Simulation summary

HSEsol run on La2S2Se in Immm finished: calculated band gap = 2.9 eV
PBEsol run on In2S in R-3m, No. 166 finished: volume = 24 Å³/atom